BeZnGe2As4 (I-4)
functional: the study of doping limits (r2SCAN, against HSE06's band edges)
n-type pinning energy below the CBM: 0.267 eV
p-type pinning energy relative to the VBM: -0.30 eV

Ge3As2Se6 (R-3m)
functional: the study of doping limits (r2SCAN+rVV10, against HSE06's band edges)
n-type pinning energy below the CBM: 1.12 eV
p-type pinning energy relative to the VBM: -0.08 eV

InAsSe (Pnma)
functional: the study of doping limits (r2SCAN+rVV10, against HSE06's band edges)
n-type pinning energy below the CBM: -0.09 eV
p-type pinning energy relative to the VBM: -0.12 eV
lower of the n-type and p-type doping limits: -0.12 eV

NaAlTe2 (I4/mcm)
functional: the study of doping limits (r2SCAN+rVV10, against HSE06's band edges)
n-type pinning energy below the CBM: 0.61 eV
p-type pinning energy relative to the VBM: -0.32 eV
higher of the two doping limits, each measured into the gap from its band edge: 0.61 eV

Zn2GeSiAs4 (I-4)
functional: the study of doping limits (r2SCAN, against HSE06's band edges)
n-type pinning energy below the CBM: 0.297 eV
p-type pinning energy relative to the VBM: -0.31 eV

HgIn2O4 (Fd-3m)
functional: the study of doping limits (r2SCAN, against HSE06's band edges)
n-type pinning energy below the CBM: -1.51 eV
p-type pinning energy relative to the VBM: 1.93 eV

Cu2HgSnSe3S (Cm)
functional: the study of doping limits (r2SCAN+rVV10, against HSE06's band edges)
n-type pinning energy below the CBM: -0.08 eV
p-type pinning energy relative to the VBM: 0.04 eV
lower of the n-type and p-type doping limits: -0.08 eV

In2SbAs (I-42d)
functional: the study of doping limits (r2SCAN, against HSE06's band edges)
n-type pinning energy below the CBM: -1.12 eV